Formula	Symmetry	Method	Result
Ba2Zn2I	R-3m	r2SCAN+rVV10	ε_2 at 0.5 eV excluding the intraband (Drude) term 25; ε_2 at 0.75 eV excluding the intraband (Drude) term 26; ε_2 at 1 eV excluding the intraband (Drude) term 21; ε_2 at 1.25 eV excluding the intraband (Drude) term 12; ε_2 at 1.5 eV excluding the intraband (Drude) term 9.4; ε_2 at 2 eV excluding the intraband (Drude) term 6.8
PrMgGa	P-62m	r2SCAN	ε_2 at 0.5 eV excluding the intraband (Drude) term 25; ε_2 at 0.75 eV excluding the intraband (Drude) term 44; ε_2 at 1 eV excluding the intraband (Drude) term 41; ε_2 at 1.25 eV excluding the intraband (Drude) term 40; ε_2 at 1.5 eV excluding the intraband (Drude) term 31; ε_2 at 2 eV excluding the intraband (Drude) term 27
Co3Ni4	I4/mmm	r2SCAN	ε_2 at 3 eV excluding the intraband (Drude) term 13; ε_2 at 5 eV excluding the intraband (Drude) term 4.0
FeNi2Rh5	I4/mmm	r2SCAN	ε_2 at 3 eV excluding the intraband (Drude) term 15; ε_2 at 5 eV excluding the intraband (Drude) term 5.1
YCoGa6	P4/mmm	r2SCAN	ε_2 at 3 eV excluding the intraband (Drude) term 21; ε_2 at 5 eV excluding the intraband (Drude) term 9.3
MgPtCuZn	I-4m2	r2SCAN	ε_2 at 0.5 eV excluding the intraband (Drude) term 50; ε_2 at 0.75 eV excluding the intraband (Drude) term 39; ε_2 at 1 eV excluding the intraband (Drude) term 40; ε_2 at 1.25 eV excluding the intraband (Drude) term 20; ε_2 at 1.5 eV excluding the intraband (Drude) term 14; ε_2 at 2 eV excluding the intraband (Drude) term 8.1
Ta4Nb5In	P4/mmm	r2SCAN	ε_2 at 3 eV excluding the intraband (Drude) term 15; ε_2 at 5 eV excluding the intraband (Drude) term 17
ZrAu2Zn3	P6/mmm	r2SCAN	ε_2 at 0.5 eV excluding the intraband (Drude) term 37; ε_2 at 0.75 eV excluding the intraband (Drude) term 49; ε_2 at 1 eV excluding the intraband (Drude) term 43; ε_2 at 1.25 eV excluding the intraband (Drude) term 28; ε_2 at 1.5 eV excluding the intraband (Drude) term 24; ε_2 at 2 eV excluding the intraband (Drude) term 16
SrPd4Ag2	I4/mmm	r2SCAN	ε_2 at 3 eV excluding the intraband (Drude) term 12; ε_2 at 5 eV excluding the intraband (Drude) term 4.3
SrLaRh2Ga4	Amm2	r2SCAN	ε_2 at 3 eV excluding the intraband (Drude) term 11; ε_2 at 5 eV excluding the intraband (Drude) term 6.0
MoNi	Cmcm	r2SCAN	ε_2 at 0.5 eV excluding the intraband (Drude) term 75; ε_2 at 0.75 eV excluding the intraband (Drude) term 68; ε_2 at 1 eV excluding the intraband (Drude) term 47; ε_2 at 1.25 eV excluding the intraband (Drude) term 41; ε_2 at 1.5 eV excluding the intraband (Drude) term 38; ε_2 at 2 eV excluding the intraband (Drude) term 39
SrNi2Zn2	I4/mmm	r2SCAN	ε_2 at 3 eV excluding the intraband (Drude) term 11; ε_2 at 5 eV excluding the intraband (Drude) term 2.1
Hf3Pd2N	Cmmm	r2SCAN	ε_2 at 0.5 eV excluding the intraband (Drude) term 51; ε_2 at 0.75 eV excluding the intraband (Drude) term 35; ε_2 at 1 eV excluding the intraband (Drude) term 26; ε_2 at 1.25 eV excluding the intraband (Drude) term 22; ε_2 at 1.5 eV excluding the intraband (Drude) term 22; ε_2 at 2 eV excluding the intraband (Drude) term 23
Ca5Pt3	I4/mcm	r2SCAN	ε_2 at 3 eV excluding the intraband (Drude) term 5.8; ε_2 at 5 eV excluding the intraband (Drude) term 5.8
YPt2Ga2	P4/nmm	r2SCAN	ε_2 at 0.5 eV excluding the intraband (Drude) term 76; ε_2 at 0.75 eV excluding the intraband (Drude) term 67; ε_2 at 1 eV excluding the intraband (Drude) term 42; ε_2 at 1.25 eV excluding the intraband (Drude) term 30; ε_2 at 1.5 eV excluding the intraband (Drude) term 24; ε_2 at 2 eV excluding the intraband (Drude) term 13
Ti2Co2Ag	P4/mbm	r2SCAN	ε_2 at 3 eV excluding the intraband (Drude) term 23; ε_2 at 5 eV excluding the intraband (Drude) term 6.7